Computed values

| Crystal | Space group | Theory | Density of states within about 0.2 eV of the Fermi level [states/eV per atom] | Mean Fermi velocity [10⁵ m/s] |
|---|---|---|---|---|
| TaAu₂ | Immm | r²SCAN | 0.365 | 5.077 |